DFT results

We ran rev-vdW-DF2 on InCu (P63/mmc) and found that its lowest optical phonon at the zone centre (negative if imaginary) is 96.96 cm⁻¹.